O2 molecule at an interstitial site in amorphous InGaZnO with an In:Ga:Zn ratio of 2:1:1, at a site beside a void where it rests at charge 0 as a triplet O2 molecule, with O bonded to no metal, and O bonded to Zn at 2.49 Å, Fermi level at the conduction band minimum, against O2 gas | HSE06 (remark: a learned potential made the glass; not checked against measurements, and a related check on crystals missed; without dispersion; one site in one model) | E_f (q = 0) 1.28 eV | E_f (q = -1) 0.66 eV | E_f (q = -2) 0.45 eV
gaseous SiHF3⁻, doublet, anion of: trifluorosilane | ωB97X-D3(BJ) (remark: the ion is at best metastable) | Hirshfeld atomic charge of Si 0.09 e | Hirshfeld atomic charge of H -0.14 e | lowest Hirshfeld (stockholder) charge at any one fluorine centre -0.33 e | Hirshfeld charge of the most positive fluorine atom -0.29 e | Hirshfeld spin density on Si 0.72 | Hirshfeld spin density on H 0.05
the reaction Ru(acac)3* → Ru(acac)2* + acac* on Ru(0001) precovered with 5.0 H per nm², 1.59 nm² cell, acac: acetylacetonate | r2SCAN+rVV10//rev-vdW-DF2 (remark: the same calculation in rev-vdW-DF2 missed its lab check on clean surfaces' barriers; the search may have missed a lower arrangement of the layer; any barrier to entering the layer is left out; DFT didn't follow the whole path) | E_TS relative to the gas-phase reactant -3.23 eV
bare TiN(100), surface Ti atom (bonded to 5 N, and to O of the adsorbate; level with the adsorbate-free surface's top heavy atom) beside intact adsorbed N2O, coverage 0.86 per nm² | r2SCAN on r2SCAN+rVV10 geometries (remark: at best metastable, as a reacted form is lower) | ground-state Bader charge of Ti 1.94 e | final-state partial charge on Ti from Bader analysis, including the charge of the core hole 1.55 e